Simulation summary

Q: What does r2SCAN on HSE06 geometries give for substitutional C adjacent to substitutional Pt in Si (charge -1, spin 1/2, about Cs symmetry, nucleus: Si with 1 Pt at 2.34 Å and 3 Si at 2.36 to 2.41 Å, 2.34 Å from the atom with the most spin, mean of 2 alike) (remark: rough, as it's sensitive to the k-mesh; the isotropic part lacks core polarization)?
A: The Fermi-contact hyperfine coupling a for silicon-29 is -23.1 MHz and the ²⁹Si anisotropic HFCC A_aniso (A∥ = A_iso + 2A_aniso) is -3.76 MHz.